First-principles data

With HSE06 ΔSCF on r²SCAN+rVV10 geometries, we obtain for a C atom (bonded to 3 H and C; one of 2 alike) of intact adsorbed ZnEt2 on bare amorphous Al2O3 (coverage 0.90 per nm²) (remark: its lab check passed, but had no case like this; one small patch, and a learned potential made the glass; at best metastable, as a reacted form is lower; a bond of the surface opens) a C 1s binding energy (referenced to the vacuum level of the adsorbate-free surface, calibrated to one measured line) of 289.71 eV. With r²SCAN+rVV10//rev-vdW-DF2, we obtain for the reaction Cu(cyclo[CCHCHCHCH])(P(CH3)3)* → Cu(P(CH3)3)* + cyclo[CCHCHCHCH]* on Al/Cu-terminated η2-CuAl(001) (axes b < c < a) (remark: the same calculation in rev-vdW-DF2 missed its lab check) an ETS − EIS, with the adsorbed reactant as initial state of 0.72 eV. Calculations on zinc blende Al₀.₆₇Sc₀.₃₃N co-doped with 8.33% Ca and 8.33% Ti on the cation sites (zero pressure, one Al₂₄Sc₁₆Ti₄Ca₄N₄₈ SQS) with r²SCAN+rVV10 yield an average AIM (Bader) charge of Al of 2.48 e, an average AIM (Bader) charge of Sc of 1.86 e, an average AIM (Bader) charge of Ca of 1.42 e, an average AIM (Bader) charge of Ti of 2.01 e and an average AIM (Bader) charge of N of -2.14 e. With RPBE on r²SCAN geometries, we obtain for Ti migration by the vacancy mechanism in ZrC (Fm-3m) (on Zr's site, paired with a vacancy of Zr) (remark: not checked against measurements; a lower path may be missing; activation energies built on it missed their lab check) a barrier to long-range 3D migration of 5.04 eV and a highest saddle-point energy for solute jumps, relative to the most stable solute–vacancy pair of 4.69 eV.